Calculated properties

crystal, symmetry, system, theory, remark, result
Nb2AsP, C2, "neutral Nb vacancy (site 2 of 4), 36-atom cell", DFT (r2SCAN), -, calculated ε(lowest unoccupied) − ε(highest occupied) 0.000 eV
tetragonal Os2PuSi2 (1 0 0), #139, 8.2 Å film, PBEsol+SOC, -, work function φ 4.5 eV
Y2Ni3TiGe4, C222, -, hybrid DFT (HSE06), -, density of states N(E) averaged over approximately E_F ± 0.4 eV 0.314 states/eV per atom
monoclinic AlNbO7Sc2 (0 1 0), #8, 8.9 Å film, r2SCAN+rVV10, -, electron affinity 2.5 eV
rhombohedral CKNO (11-20), #160, 8.3 Å film, hybrid DFT (HSE06), -, calculated minimum direct band gap 5.559 eV
monoclinic CuLaSe3Sr (0 1 0), #11, 6.2 Å film, r2SCAN+SOC, doubtful: it includes the strain energy of another functional's geometry, surface formation energy 0.8 J/m²
LaPdGaAl, R3m, "(11-20) surface, 8.5 Å film", BLYP, -, density of states N(E) averaged over approximately E_F ± 0.2 eV 0.806 states/eV per atom
monoclinic MoP2Sb2W, #8, "substitutional Te impurity at the Sb site (next to 1 Mo, 1 P and 2 W), 8.33% Te", rev-vdW-DF2, -, density of states N(E) averaged over approximately E_F ± 0.4 eV 0.295 states/eV per atom
tetragonal Ag2CuMg, #139, -, DFT (r2SCAN), -, volume 16 Å³/atom
Sr5CaO6, C2/m, "P substituting for O (site 2 of 2), 1 in 24", DFT (r2SCAN), -, total spin moment m_s of the cell 1 μ_B
TiTaWAl, -, "(110) film, about 12 Å thick, with Cu for the outermost Al", SOGGA, -, calculated electronic band gap 0.0 eV
Cs3Rb2AuBi2, R-3m, "(10-10) surface, 9.1 Å film", DFT (r2SCAN), -, average nearest-neighbor distance ⟨d_NN⟩ 3.313 angstrom; film thickness (nucleus to nucleus) 9.994 angstrom; shortest interatomic distance 2.662 angstrom